[r²SCAN with HSE06 band edges] Ca2N/BeTe (110) stack (remark: this method failed its lab check): electron barrier = 0.68 eV, hole barrier = 1.73 eV
[r2SCAN] thenardite (Na2SO4) (Fddd, orthorhombic), at 300 K: lattice thermal conductivity (a) = 1.8 W/(m K), lattice thermal conductivity (b) = 2.0 W/(m K), lattice thermal conductivity (c) = 2.6 W/(m K)
[r²SCAN with HSE06 band edges] forsterite (Mg2SiO4) (Pnma, orthorhombic), Si-on-Mg antisite defect (Si_Mg), site 4c at 0.22 0.25 0.49, in the growth that favours it most (remark: further charges may be stable): formation energy with Fermi level in mid gap = 1.30 eV
[r2SCAN] monoclinic Ba5Zn4 (C2/m, monoclinic): resistivity times mean free path along worst axis = 147 ×10⁻¹⁶ Ω m²
[HSE06] tetragonal Ag2BeSnSe4 (I-4, tetragonal), Se monovacancy (V_Se) (remark: further charges may be stable): transition level above valence band (+1/0) = 0.07 eV, transition level below conduction band (+1/0) = 1.36 eV
[HSE06 + spin-orbit coupling] cubic Au2S (Pn-3m, cubic), mobile electrons: Seebeck coefficient at 300 K (doping 1e+21 per cm³) = -35 μV/K
[r²SCAN + spin-orbit coupling] orthorhombic Rb2MnS3 (Cmce, orthorhombic): orbital moments (spins along a, Mn) = -0.003 μB, orbital moments (spins along c, Mn) = -0.002 μB
[r²SCAN + spin-orbit coupling] trigonal Cs2CuVCl6 (P-3m1, trigonal): magnetic anisotropy constant = -0.28 MJ/m³, magnetic anisotropy energy = -0.45 meV per magnetic atom